Relaxed structures from a DFT study of Ni on Si's site at the Si core of the basal 90° Shockley partial in SiC (P63mc)

They can include metastable forms and reference structures, such as a clean host or a free molecule. Learned potentials proposed many of the starting structures, and made any amorphous part.

The defect in the dipole's cell (C448NiSi447, net moment 2 μB), relaxed in r2SCAN:
896
Lattice="19.5304 -20.1947 -1.4829 17.7455 20.1947 1.5496 0 0 12.3107" pbc="T T T"
C 7.01 -2.978 -0.085
Si 5.332 -2.253 -0.105
C 19.1 -17.97 -0.037
Si 20.899 -17.346 -0.037
C 20.983 -15.452 -0.012
C 15.688 -15.423 -0.016
Si 17.462 -14.801 -0.01
Si 22.776 -14.828 -0.005
C 17.499 -12.908 0.012
C 22.814 -12.923 0.022
Si 15.737 -12.274 0.013
Si 21.041 -12.288 0.02
Si 26.389 -12.316 0.046
C 10.431 -10.409 0.025
C 15.737 -10.395 0.032
C 21.052 -10.392 0.04
Si 13.963 -9.776 0.033
Si 19.272 -9.761 0.04
Si 24.619 -9.75 0.049
C 8.648 -7.949 0.005
Si 10.42 -7.354 0.037
C 31.81 -5.315 0.027
Si 6.934 -4.852 -0.033
Si 28.179 -4.582 0.036
C 33.729 -2.809 -0.009
C 28.17 -2.611 0.001
Si 31.96 -2.149 -0.023
C 26.399 -10.399 0.052
C 13.942 -7.898 0.051
C 19.25 -7.864 0.061
C 24.615 -7.834 0.065
C 29.973 -7.826 0.052
Si 15.697 -7.257 0.061
Si 21.022 -7.233 0.067
Si 26.399 -7.182 0.067
C 10.412 -5.505 0.062
C 15.645 -5.374 0.086
C 20.968 -5.341 0.089
C 26.383 -5.261 0.081
Si 12.139 -4.817 0.085
Si 17.393 -4.727 0.092
Si 22.737 -4.697 0.096
C 12.084 -2.932 0.133
C 17.278 -2.835 0.116
C 22.622 -2.804 0.127
Si 15.482 -2.218 0.126
Si 20.795 -2.188 0.121
Si 26.237 -2.087 0.132
C 20.582 -0.305 0.141
Si 18.775 0.323 0.131
Si 10.32 -2.406 0.157
C 15.257 -0.333 0.154
Si 13.429 0.279 0.199
Si 24.048 0.368 0.195
C 25.874 -0.223 0.302
C 9.897 -0.572 0.453
C 8.309 -0.557 1.1
C 29.583 -0.188 1.305
C 4.435 -2.875 1.446
Si 7.889 -2.39 1.441
Si 2.711 -2.214 1.449
C 2.929 -0.318 1.409
Si 4.758 0.292 1.363
Si 31.397 0.396 1.427
C 4.937 2.183 1.428
Si 6.778 2.767 1.437
Si 18.243 -17.332 1.504
C 23.656 -15.472 1.53
C 18.327 -15.441 1.525
Si 14.834 -14.773 1.527
Si 20.11 -14.813 1.53
C 14.859 -12.891 1.549
Si 7.767 -7.349 1.537
C 7.779 -5.493 1.52
C 30.991 -2.755 1.529
Si 34.665 -2.185 1.524
Si 29.198 -2.055 1.503
C 34.873 -0.291 1.487
Si 36.679 0.333 1.498
C 31.579 2.28 1.496
Si 33.356 2.885 1.509
Si 28.144 3.03 1.511
C 6.82 4.675 1.493
C 28.181 4.874 1.54
Si 29.949 5.455 1.539
Si 10.43 10.437 1.544
C 15.8 12.31 1.53
C 21.1 12.284 1.533
Si 17.584 12.931 1.527
Si 22.872 12.887 1.534
Si 12.241 12.975 1.528
C 17.643 14.825 1.504
C 22.908 14.764 1.51
Si 14.096 15.486 1.502
Si 19.434 15.452 1.499
C 19.552 17.35 1.468
Si 17.808 17.996 1.468
C 20.151 -12.914 1.554
C 25.488 -12.947 1.577
Si 13.093 -12.269 1.55
Si 18.383 -12.283 1.555
Si 23.712 -12.297 1.567
C 13.089 -10.403 1.568
C 18.389 -10.394 1.575
C 23.725 -10.392 1.584
Si 11.314 -9.802 1.566
Si 16.614 -9.764 1.576
Si 21.942 -9.757 1.583
Si 27.291 -9.75 1.594
C 11.303 -7.941 1.577
C 16.588 -7.874 1.596
C 21.928 -7.853 1.602
C 27.296 -7.821 1.602
Si 13.054 -7.295 1.592
Si 18.352 -7.243 1.603
Si 23.706 -7.213 1.608
Si 29.079 -7.174 1.59
C 13.019 -5.422 1.62
C 18.295 -5.355 1.626
C 23.665 -5.314 1.628
C 29.091 -5.239 1.578
Si 9.542 -4.916 1.602
Si 14.753 -4.751 1.63
Si 20.054 -4.715 1.632
Si 25.445 -4.65 1.631
Si 30.921 -4.659 1.563
C 10.511 2.085 1.649
Si 12.306 2.769 1.648
Si 17.706 2.837 1.64
Si 23.008 2.875 1.648
C 12.239 4.672 1.605
C 17.619 4.726 1.611
C 22.931 4.758 1.61
Si 8.627 5.286 1.561
Si 14.023 5.331 1.604
Si 19.385 5.364 1.607
Si 24.677 5.422 1.592
C 8.637 7.218 1.555
C 13.993 7.239 1.579
C 19.342 7.257 1.583
C 24.646 7.303 1.579
C 29.957 7.324 1.559
Si 12.205 7.864 1.57
Si 17.561 7.879 1.578
Si 22.873 7.893 1.579
Si 28.184 7.928 1.562
C 12.207 9.778 1.551
C 17.552 9.771 1.557
C 22.858 9.767 1.562
Si 15.777 10.407 1.551
Si 21.09 10.396 1.555
Si 26.398 10.382 1.564
C 9.557 -3.085 1.667
C 14.652 -2.858 1.662
C 19.935 -2.822 1.656
C 25.355 -2.75 1.668
Si 12.868 -2.259 1.682
Si 18.127 -2.201 1.657
Si 23.489 -2.165 1.671
C 17.923 -0.316 1.671
C 23.231 -0.292 1.725
Si 16.109 0.309 1.683
Si 21.427 0.338 1.682
C 15.942 2.202 1.651
C 21.257 2.227 1.65
C 26.436 2.362 1.706
C 12.578 -0.376 1.765
Si 10.706 0.186 1.892
Si 26.601 0.539 1.897
Si 7.492 0.207 2.747
Si 28.83 0.565 2.824
C 5.618 -0.36 2.874
C 19.101 -17.97 3.04
Si 20.9 -17.346 3.04
Si 6.934 -4.851 3.044
C 7.01 -2.978 2.993
Si 5.332 -2.253 2.973
C 32.227 -0.261 2.975
Si 2.071 0.321 2.957
Si 34.03 0.351 3.02
C 7.685 2.105 2.967
C 2.239 2.212 2.98
C 34.202 2.24 3.045
C 29.005 2.407 3.039
Si 4.055 2.825 2.975
Si 30.765 2.953 3.044
Si 5.93 5.331 3.034
C 14.974 14.842 3.044
C 20.288 14.808 3.043
Si 22.069 15.422 3.04
Si 16.777 15.466 3.039
C 16.891 17.364 3.013
C 20.983 -15.452 3.065
C 15.689 -15.423 3.062
Si 17.463 -14.801 3.068
Si 22.776 -14.828 3.073
C 17.5 -12.908 3.09
C 22.815 -12.923 3.1
Si 15.737 -12.274 3.091
Si 21.042 -12.288 3.098
Si 26.389 -12.316 3.123
C 10.43 -10.412 3.101
C 15.737 -10.395 3.11
C 21.052 -10.393 3.117
C 26.399 -10.399 3.13
Si 13.964 -9.776 3.11
Si 19.272 -9.761 3.118
Si 24.619 -9.75 3.127
C 8.648 -7.949 3.082
C 13.942 -7.898 3.129
C 19.25 -7.864 3.138
C 24.615 -7.834 3.143
C 29.973 -7.826 3.13
Si 10.421 -7.354 3.115
Si 15.697 -7.257 3.138
Si 21.022 -7.233 3.144
Si 26.399 -7.181 3.145
C 10.412 -5.505 3.139
C 31.81 -5.316 3.104
Si 28.178 -4.58 3.115
C 33.731 -2.81 3.069
C 28.166 -2.607 3.081
Si 31.962 -2.149 3.054
Si 9.545 2.692 3.139
C 9.529 4.626 3.118
C 14.938 4.71 3.149
C 25.548 4.833 3.141
C 30.814 4.822 3.072
Si 11.322 5.296 3.133
Si 16.713 5.353 3.145
Si 22.036 5.38 3.143
Si 27.301 5.469 3.089
C 11.311 7.22 3.111
C 16.673 7.252 3.12
C 21.998 7.267 3.121
C 27.297 7.33 3.098
Si 9.531 7.864 3.095
Si 14.886 7.872 3.115
Si 20.222 7.883 3.118
Si 25.521 7.914 3.111
C 9.537 9.787 3.083
C 14.883 9.772 3.093
C 20.208 9.767 3.098
C 25.513 9.776 3.105
Si 13.106 10.416 3.087
Si 18.439 10.403 3.092
Si 23.739 10.387 3.097
C 13.126 12.329 3.069
C 18.457 12.3 3.069
C 23.739 12.26 3.078
Si 14.919 12.945 3.065
Si 20.234 12.918 3.067
C 15.645 -5.374 3.164
C 20.968 -5.342 3.166
C 26.383 -5.26 3.159
Si 12.139 -4.817 3.163
Si 17.392 -4.727 3.169
Si 22.737 -4.698 3.174
C 12.084 -2.932 3.211
C 17.278 -2.835 3.194
C 22.621 -2.805 3.205
Si 10.32 -2.406 3.234
Si 15.482 -2.218 3.203
Si 20.794 -2.189 3.198
Si 26.224 -2.086 3.215
C 15.257 -0.333 3.231
C 20.581 -0.305 3.216
Si 18.773 0.322 3.207
C 13.247 2.171 3.2
C 18.608 2.215 3.184
C 23.865 2.255 3.203
Si 15.022 2.818 3.184
Si 20.361 2.851 3.181
Si 25.563 2.973 3.195
C 20.28 4.737 3.151
Si 13.429 0.279 3.276
Si 24.048 0.365 3.279
C 25.846 -0.236 3.391
C 9.897 -0.572 3.53
C 8.309 -0.557 4.178
C 29.616 -0.193 4.383
Si 4.758 0.292 4.441
C 4.435 -2.875 4.524
Si 7.889 -2.39 4.519
Si 2.711 -2.214 4.527
C 2.928 -0.318 4.487
Si 31.408 0.39 4.504
C 4.937 2.183 4.506
Si 6.778 2.767 4.515
C 19.552 17.349 4.545
Si 17.808 17.995 4.546
C 18.003 19.892 4.519
Si 18.244 -17.332 4.582
C 23.656 -15.472 4.608
C 18.328 -15.441 4.603
Si 14.834 -14.774 4.604
Si 20.11 -14.813 4.608
C 14.858 -12.892 4.626
C 20.151 -12.914 4.632
Si 13.092 -12.269 4.627
Si 18.384 -12.283 4.632
Si 23.712 -12.297 4.644
C 13.089 -10.403 4.645
Si 11.314 -9.803 4.642
Si 7.767 -7.348 4.615
C 7.779 -5.493 4.598
Si 30.922 -4.66 4.641
C 30.995 -2.758 4.607
Si 34.666 -2.185 4.601
Si 29.205 -2.052 4.579
C 34.874 -0.291 4.564
Si 36.68 0.333 4.575
C 31.585 2.277 4.573
Si 33.359 2.884 4.587
Si 28.162 3.026 4.602
C 6.82 4.675 4.571
C 28.179 4.872 4.618
Si 8.627 5.286 4.639
Si 29.948 5.455 4.616
C 8.637 7.218 4.633
C 29.955 7.323 4.636
Si 12.205 7.864 4.648
Si 28.18 7.925 4.639
C 12.207 9.778 4.628
C 17.551 9.771 4.634
C 22.857 9.767 4.639
Si 10.43 10.437 4.622
Si 15.777 10.407 4.628
Si 21.09 10.397 4.633
Si 26.398 10.383 4.642
C 15.799 12.31 4.607
C 21.1 12.284 4.611
Si 17.584 12.932 4.604
Si 22.871 12.888 4.612
Si 12.241 12.975 4.606
C 17.643 14.825 4.582
C 22.908 14.765 4.588
Si 14.097 15.486 4.58
Si 19.434 15.452 4.577
C 25.488 -12.947 4.654
C 18.389 -10.394 4.653
C 23.725 -10.392 4.661
Si 16.614 -9.763 4.653
Si 21.942 -9.757 4.661
Si 27.291 -9.749 4.672
C 11.303 -7.942 4.654
C 16.588 -7.874 4.674
C 21.927 -7.853 4.68
C 27.296 -7.821 4.68
Si 13.054 -7.295 4.67
Si 18.352 -7.243 4.68
Si 23.706 -7.214 4.685
Si 29.079 -7.173 4.668
C 13.019 -5.422 4.697
C 18.295 -5.355 4.704
C 23.664 -5.316 4.706
C 29.091 -5.238 4.655
Si 9.542 -4.915 4.679
Si 14.753 -4.751 4.707
Si 20.054 -4.715 4.71
Si 25.444 -4.652 4.711
C 9.557 -3.085 4.744
C 14.652 -2.858 4.74
C 19.935 -2.822 4.734
C 25.349 -2.754 4.75
Si 18.126 -2.201 4.734
Si 23.485 -2.162 4.748
C 17.922 -0.316 4.747
C 10.511 2.085 4.726
C 15.94 2.202 4.728
C 21.247 2.228 4.727
C 26.43 2.387 4.729
Si 12.306 2.769 4.726
Si 17.703 2.837 4.718
Si 22.984 2.876 4.727
C 12.239 4.672 4.682
C 17.617 4.726 4.689
C 22.922 4.761 4.689
Si 14.023 5.331 4.681
Si 19.382 5.365 4.684
Si 24.664 5.435 4.673
C 13.993 7.239 4.657
C 19.341 7.258 4.66
C 24.644 7.304 4.655
Si 17.56 7.879 4.656
Si 22.87 7.895 4.656
Si 12.868 -2.259 4.76
C 12.578 -0.376 4.842
C 23.219 -0.284 4.801
Si 16.108 0.309 4.76
Si 21.418 0.337 4.761
Si 10.706 0.186 4.97
Si 26.622 0.543 4.97
Si 7.492 0.207 5.824
Si 28.829 0.551 5.889
C 5.618 -0.36 5.952
Si 2.07 0.321 6.035
C 7.685 2.105 6.045
C 19.101 -17.97 6.119
Si 20.9 -17.346 6.119
C 20.983 -15.452 6.143
C 15.69 -15.423 6.138
Si 17.463 -14.801 6.145
Si 6.934 -4.851 6.122
C 7.01 -2.978 6.071
C 33.732 -2.811 6.147
Si 5.332 -2.253 6.051
Si 31.964 -2.149 6.132
C 32.232 -0.262 6.055
Si 34.032 0.35 6.099
C 2.239 2.212 6.058
C 34.204 2.24 6.123
C 29.01 2.397 6.117
Si 4.054 2.825 6.053
Si 30.767 2.947 6.121
C 30.813 4.819 6.148
Si 5.93 5.331 6.111
C 13.126 12.329 6.147
C 18.457 12.3 6.147
Si 14.92 12.945 6.143
Si 20.234 12.919 6.145
C 14.974 14.842 6.122
C 20.288 14.808 6.121
Si 22.069 15.423 6.118
Si 16.777 15.466 6.117
C 16.892 17.364 6.09
Si 22.776 -14.828 6.15
C 17.5 -12.908 6.167
C 22.815 -12.923 6.177
Si 15.738 -12.274 6.168
Si 21.042 -12.288 6.175
Si 26.389 -12.316 6.201
C 10.43 -10.412 6.178
C 15.737 -10.395 6.187
C 21.052 -10.393 6.195
C 26.399 -10.399 6.207
Si 13.964 -9.776 6.187
Si 19.272 -9.761 6.196
Si 24.619 -9.751 6.205
C 8.649 -7.948 6.16
C 13.942 -7.898 6.206
C 19.25 -7.864 6.216
C 24.615 -7.834 6.221
C 29.973 -7.826 6.207
Si 10.421 -7.354 6.192
Si 15.697 -7.257 6.216
Si 21.022 -7.233 6.222
Si 26.399 -7.181 6.222
C 10.412 -5.505 6.217
C 15.645 -5.374 6.241
C 20.967 -5.341 6.244
C 26.383 -5.261 6.237
C 31.811 -5.317 6.182
Si 12.139 -4.817 6.24
Si 17.392 -4.727 6.247
Si 28.178 -4.578 6.192
C 28.167 -2.603 6.157
Si 9.545 2.692 6.217
C 9.529 4.626 6.196
C 14.938 4.71 6.227
C 20.277 4.737 6.229
C 25.545 4.835 6.211
Si 11.322 5.296 6.211
Si 16.712 5.353 6.223
Si 22.031 5.382 6.223
Si 27.3 5.47 6.166
C 11.312 7.22 6.188
C 16.673 7.252 6.198
C 21.997 7.268 6.199
C 27.296 7.33 6.176
Si 9.531 7.864 6.173
Si 14.886 7.872 6.192
Si 20.221 7.883 6.196
Si 25.52 7.916 6.188
C 9.537 9.787 6.161
C 14.883 9.772 6.171
C 20.208 9.768 6.175
C 25.512 9.776 6.182
Si 13.106 10.416 6.164
Si 18.439 10.404 6.17
Si 23.738 10.387 6.175
C 23.739 12.261 6.156
Si 22.736 -4.697 6.252
C 12.084 -2.932 6.288
C 17.278 -2.834 6.272
C 22.619 -2.804 6.282
Si 10.32 -2.406 6.312
Si 15.482 -2.218 6.281
Si 20.792 -2.189 6.276
Si 26.222 -2.079 6.289
C 15.257 -0.333 6.309
C 20.575 -0.306 6.295
Si 18.77 0.322 6.285
C 13.247 2.171 6.278
C 18.605 2.215 6.262
C 23.864 2.258 6.269
Si 15.022 2.818 6.262
Si 20.356 2.851 6.259
Si 25.565 2.974 6.251
Si 13.429 0.279 6.354
Si 24.044 0.368 6.352
C 25.838 -0.225 6.46
C 9.897 -0.572 6.608
C 8.309 -0.558 7.256
C 29.616 -0.194 7.461
Si 4.758 0.292 7.519
C 4.435 -2.875 7.602
Si 7.889 -2.39 7.596
Si 2.711 -2.214 7.604
C 2.928 -0.318 7.565
C 34.874 -0.291 7.644
Si 31.406 0.388 7.58
C 4.937 2.183 7.583
Si 6.778 2.767 7.593
C 6.82 4.675 7.649
C 19.552 17.35 7.623
Si 17.808 17.996 7.624
C 18.002 19.892 7.597
Si 18.243 -17.333 7.66
C 23.656 -15.472 7.685
C 18.327 -15.441 7.681
Si 14.835 -14.774 7.68
Si 20.11 -14.813 7.686
C 14.859 -12.891 7.703
C 20.151 -12.914 7.71
C 25.488 -12.947 7.732
Si 13.094 -12.268 7.704
Si 18.383 -12.283 7.71
Si 23.712 -12.297 7.722
C 13.089 -10.402 7.721
C 18.389 -10.394 7.73
C 23.725 -10.392 7.739
Si 11.314 -9.802 7.719
Si 16.614 -9.764 7.731
Si 21.942 -9.757 7.739
Si 27.292 -9.749 7.75
C 11.303 -7.941 7.731
Si 7.767 -7.349 7.693
Si 13.054 -7.295 7.747
Si 29.079 -7.173 7.745
C 7.779 -5.493 7.676
C 29.091 -5.237 7.732
Si 30.922 -4.66 7.718
C 30.995 -2.758 7.684
Si 34.666 -2.185 7.679
Si 29.205 -2.051 7.656
Si 36.68 0.333 7.654
C 31.586 2.276 7.651
Si 33.36 2.883 7.665
Si 28.165 3.025 7.676
C 28.18 4.873 7.693
Si 8.627 5.286 7.716
Si 24.664 5.436 7.747
Si 29.949 5.455 7.692
C 8.637 7.218 7.71
C 13.993 7.239 7.734
C 19.341 7.258 7.739
C 24.644 7.305 7.73
C 29.955 7.324 7.713
Si 12.205 7.864 7.725
Si 17.56 7.879 7.734
Si 22.87 7.895 7.734
Si 28.181 7.925 7.716
C 12.207 9.778 7.706
C 17.551 9.771 7.712
C 22.857 9.768 7.717
Si 10.43 10.437 7.699
Si 15.777 10.407 7.706
Si 21.089 10.397 7.711
Si 26.398 10.383 7.72
C 15.799 12.31 7.685
C 21.099 12.284 7.688
Si 17.584 12.932 7.682
Si 22.871 12.888 7.69
Si 12.241 12.974 7.683
C 17.643 14.825 7.66
C 22.908 14.765 7.665
Si 14.097 15.485 7.657
Si 19.434 15.452 7.655
C 16.588 -7.874 7.752
C 21.928 -7.853 7.758
C 27.296 -7.821 7.757
Si 18.352 -7.243 7.758
Si 23.706 -7.213 7.763
C 13.019 -5.422 7.775
C 18.295 -5.355 7.781
C 23.664 -5.315 7.783
Si 9.542 -4.916 7.757
Si 14.753 -4.751 7.785
Si 20.054 -4.715 7.788
Si 25.444 -4.65 7.787
C 9.557 -3.085 7.822
C 14.652 -2.858 7.818
C 19.934 -2.822 7.812
C 25.348 -2.751 7.824
Si 12.868 -2.259 7.837
Si 18.126 -2.201 7.812
Si 23.484 -2.161 7.824
C 17.922 -0.316 7.827
Si 16.108 0.309 7.839
Si 21.416 0.337 7.838
C 10.511 2.085 7.804
C 15.94 2.202 7.807
C 21.247 2.228 7.801
C 26.43 2.39 7.777
Si 12.306 2.769 7.803
Si 17.703 2.837 7.797
Si 22.984 2.876 7.799
C 12.239 4.672 7.76
C 17.617 4.726 7.768
C 22.922 4.761 7.765
Si 14.023 5.331 7.759
Si 19.382 5.365 7.764
C 12.578 -0.376 7.92
C 23.214 -0.283 7.874
Si 10.706 0.186 8.047
Si 26.616 0.547 8.038
Si 7.492 0.207 8.902
C 5.618 -0.36 9.029
Si 28.822 0.557 8.958
C 7.01 -2.978 9.148
Si 5.332 -2.253 9.128
C 32.228 -0.262 9.135
Si 2.07 0.321 9.113
C 7.685 2.105 9.122
C 2.239 2.212 9.136
Si 4.054 2.825 9.13
C 19.1 -17.97 9.197
Si 20.899 -17.346 9.196
C 20.983 -15.452 9.221
C 15.688 -15.423 9.217
Si 17.462 -14.801 9.223
Si 22.776 -14.828 9.228
C 17.5 -12.908 9.245
Si 15.737 -12.274 9.246
C 8.648 -7.949 9.238
Si 6.934 -4.851 9.2
C 33.731 -2.81 9.224
C 28.165 -2.604 9.234
Si 31.963 -2.15 9.21
Si 34.03 0.351 9.178
C 34.202 2.24 9.202
C 29.012 2.401 9.191
Si 30.768 2.949 9.196
C 30.815 4.821 9.224
Si 5.93 5.331 9.189
Si 27.302 5.472 9.243
C 9.537 9.787 9.239
C 14.883 9.772 9.249
Si 13.106 10.416 9.242
Si 18.439 10.403 9.247
C 13.126 12.329 9.225
C 18.457 12.3 9.225
C 23.739 12.261 9.234
Si 14.92 12.945 9.221
Si 20.234 12.919 9.223
C 14.974 14.841 9.2
C 20.288 14.808 9.199
Si 22.069 15.422 9.195
Si 16.777 15.465 9.195
C 16.892 17.364 9.168
C 22.814 -12.923 9.255
Si 21.041 -12.288 9.253
Si 26.389 -12.316 9.279
C 10.431 -10.409 9.254
C 15.737 -10.395 9.265
C 21.052 -10.392 9.273
C 26.399 -10.399 9.285
Si 13.963 -9.776 9.265
Si 19.272 -9.761 9.274
Si 24.619 -9.75 9.282
C 13.942 -7.898 9.284
C 19.25 -7.864 9.294
C 24.615 -7.834 9.298
C 29.973 -7.826 9.285
Si 10.421 -7.354 9.27
Si 15.697 -7.257 9.294
Si 21.022 -7.233 9.3
Si 26.399 -7.181 9.3
C 10.412 -5.505 9.294
C 15.645 -5.374 9.319
C 20.968 -5.341 9.322
C 26.382 -5.26 9.314
C 31.811 -5.316 9.26
Si 12.139 -4.817 9.318
Si 17.392 -4.727 9.325
Si 22.737 -4.697 9.329
Si 28.177 -4.578 9.269
C 17.278 -2.835 9.35
C 18.609 2.215 9.34
C 23.866 2.256 9.337
Si 9.545 2.692 9.294
Si 15.022 2.818 9.341
Si 20.362 2.851 9.337
Si 25.564 2.976 9.305
C 9.529 4.626 9.274
C 14.938 4.71 9.305
C 20.28 4.737 9.307
C 25.548 4.836 9.281
Si 11.322 5.296 9.289
Si 16.713 5.353 9.301
Si 22.036 5.38 9.303
C 11.312 7.22 9.266
C 16.673 7.252 9.276
C 21.998 7.267 9.277
C 27.297 7.332 9.253
Si 9.531 7.864 9.25
Si 14.886 7.872 9.27
Si 20.222 7.883 9.274
Si 25.521 7.916 9.265
C 20.208 9.767 9.253
C 25.513 9.777 9.259
Si 23.739 10.387 9.253
C 12.084 -2.932 9.366
C 22.62 -2.805 9.359
Si 10.32 -2.406 9.39
Si 15.482 -2.218 9.359
Si 20.794 -2.188 9.354
Si 26.22 -2.08 9.365
C 15.257 -0.333 9.387
C 20.578 -0.305 9.374
Si 13.429 0.279 9.432
Si 18.772 0.323 9.364
Si 24.04 0.366 9.424
C 13.247 2.171 9.355
C 25.829 -0.227 9.528
C 9.897 -0.572 9.686
C 8.309 -0.558 10.333
C 29.6 -0.193 10.536
C 2.929 -0.318 10.642
Si 4.758 0.292 10.596
Si 18.242 -17.333 10.738
C 4.435 -2.875 10.679
Si 7.889 -2.391 10.674
Si 2.711 -2.214 10.682
Si 29.201 -2.054 10.733
C 34.872 -0.291 10.722
Si 36.679 0.333 10.732
Si 31.401 0.392 10.658
C 4.937 2.183 10.661
C 31.581 2.278 10.731
Si 6.778 2.767 10.67
Si 33.357 2.884 10.743
C 6.82 4.675 10.726
C 17.643 14.825 10.738
C 22.908 14.764 10.743
Si 14.097 15.485 10.735
Si 19.434 15.452 10.732
C 19.552 17.35 10.701
Si 17.808 17.995 10.702
C 18.002 19.892 10.675
C 23.656 -15.472 10.763
C 18.327 -15.441 10.758
Si 14.833 -14.774 10.759
Si 20.109 -14.813 10.763
C 14.858 -12.892 10.781
C 20.151 -12.914 10.787
C 25.488 -12.947 10.81
Si 13.093 -12.268 10.783
Si 18.383 -12.283 10.788
Si 23.712 -12.297 10.8
C 13.089 -10.402 10.8
C 18.388 -10.394 10.808
C 23.725 -10.391 10.816
Si 11.314 -9.803 10.798
Si 16.614 -9.764 10.809
Si 21.942 -9.757 10.816
Si 27.291 -9.75 10.827
C 11.303 -7.941 10.809
C 16.588 -7.874 10.829
C 21.928 -7.853 10.835
C 27.296 -7.821 10.835
Si 7.767 -7.349 10.77
Si 13.054 -7.295 10.825
Si 18.352 -7.243 10.836
Si 23.706 -7.213 10.84
Si 29.079 -7.173 10.822
C 7.779 -5.493 10.753
C 29.091 -5.239 10.809
Si 9.542 -4.916 10.835
Si 30.921 -4.66 10.795
C 30.993 -2.757 10.761
Si 34.665 -2.185 10.757
C 26.445 2.377 10.799
Si 28.161 3.037 10.754
C 12.239 4.672 10.838
C 17.619 4.726 10.845
C 22.931 4.759 10.843
C 28.186 4.88 10.768
Si 8.627 5.286 10.794
Si 14.023 5.331 10.837
Si 19.384 5.364 10.842
Si 24.675 5.427 10.826
Si 29.952 5.458 10.767
C 8.637 7.218 10.788
C 13.993 7.239 10.812
C 19.342 7.257 10.817
C 24.645 7.306 10.804
C 29.959 7.326 10.789
Si 12.205 7.864 10.803
Si 17.561 7.879 10.812
Si 22.872 7.894 10.811
Si 28.185 7.929 10.793
C 12.207 9.778 10.784
C 17.552 9.771 10.79
C 22.857 9.767 10.795
Si 10.43 10.437 10.777
Si 15.777 10.407 10.784
Si 21.09 10.397 10.789
Si 26.398 10.382 10.798
C 15.8 12.31 10.763
C 21.1 12.284 10.766
Si 17.584 12.932 10.76
Si 22.872 12.887 10.767
Si 12.241 12.974 10.761
C 13.019 -5.422 10.853
C 18.295 -5.355 10.859
C 23.665 -5.314 10.861
Si 14.753 -4.751 10.863
Si 20.054 -4.715 10.865
Si 25.445 -4.65 10.865
C 9.557 -3.085 10.9
C 14.652 -2.858 10.895
C 19.935 -2.822 10.89
C 25.353 -2.75 10.904
Si 12.868 -2.259 10.915
Si 18.127 -2.201 10.89
Si 23.487 -2.164 10.902
C 17.923 -0.316 10.905
Si 16.109 0.309 10.917
Si 21.425 0.338 10.918
C 10.511 2.085 10.882
C 15.942 2.202 10.885
C 21.259 2.229 10.879
Si 12.306 2.769 10.881
Si 17.706 2.837 10.875
Si 23.011 2.876 10.88
C 12.578 -0.376 10.998
C 23.223 -0.291 10.952
Si 10.706 0.186 11.125
Si 26.591 0.564 11.094
Si 7.492 0.207 11.98
Si 28.83 0.565 12.037
C 5.618 -0.36 12.107
C 32.22 -0.26 12.213
Si 2.071 0.321 12.19
C 7.685 2.105 12.2
C 2.239 2.212 12.213
Si 4.054 2.825 12.208
C 16.891 17.364 12.246
Si 34.027 0.351 12.256
C 34.201 2.24 12.28
C 29 2.402 12.271
Si 30.761 2.951 12.275
C 30.812 4.822 12.303
Si 5.93 5.331 12.267
Si 27.313 5.48 12.32
C 11.311 7.22 12.344
C 27.309 7.344 12.331
Si 9.531 7.864 12.328
Si 14.886 7.872 12.348
Si 25.525 7.908 12.344
C 9.537 9.787 12.316
C 14.883 9.772 12.326
C 20.209 9.767 12.331
C 25.513 9.773 12.338
Si 13.106 10.416 12.32
Si 18.44 10.403 12.325
Si 23.74 10.386 12.331
C 13.126 12.329 12.303
C 18.458 12.299 12.302
C 23.74 12.26 12.311
Si 14.919 12.945 12.298
Si 20.234 12.918 12.301
C 14.974 14.842 12.278
C 20.288 14.808 12.277
Si 22.069 15.422 12.273
Si 16.777 15.466 12.273
C 13.248 2.171 12.433
C 18.612 2.215 12.417
C 23.832 2.211 12.429
Si 9.545 2.692 12.372
Si 15.022 2.818 12.418
Si 20.368 2.85 12.414
Ni 25.598 2.982 12.404
C 9.529 4.626 12.351
C 14.938 4.71 12.382
C 20.283 4.736 12.384
C 25.572 4.906 12.363
Si 11.322 5.296 12.366
Si 16.713 5.353 12.378
Si 22.041 5.378 12.378
C 16.673 7.252 12.354
C 22 7.266 12.354
Si 20.224 7.882 12.351
C 18.003 19.891 13.752
